{"compound": "orthorhombic GeLi2O4Pb", "space_group": "Pmn2_1, orthorhombic", "method": "DFT (r2SCAN)", "Li-site Vzz [×10²¹ V/m²]": 0.185, "(Vxx − Vyy)/Vzz at the Li site": 0.16, "size of the Li NMR quadrupolar coupling CQ [MHz]": 0.179, "highest NQR transition frequency for Li [MHz]": 0.090, "Pb-site Vzz [×10²¹ V/m²]": 18.7, "(Vxx − Vyy)/Vzz at the Pb site": 0.86}
{"compound": "orthorhombic ordered CdSe0.75S0.25", "space_group": "Pmn2_1, orthorhombic", "method": "r2SCAN+rVV10", "S-site Vzz [×10²¹ V/m²]": -0.185, "(Vxx − Vyy)/Vzz at the S site": 0.34, "size of the S NMR quadrupolar coupling CQ [MHz]": 0.310, "highest NQR transition frequency for S [MHz]": 0.158}